Calculated properties

nickel monoaluminide (NiAl) in Pm-3m, ledge along [011] on the (100) surface terminated by the Al layer, unreconstructed, one layer high, from the vicinal (2 -1 1) surface with terraces 4.0 Å wide, lowest-energy edge termination in PBEsol at midway chemical potentials, whose least coordinated atom is Al with 6 neighbours, stoichiometric, for the Ni atom with 10 neighbours within 2.98 Å by PBEsol -> outward displacement from the bulk site (normal to the vicinal surface) -0.01 Å, mean change in its bond lengths from the bulk -1.1 %, centre of its occupied d states (relative to the Fermi level) -2.44 eV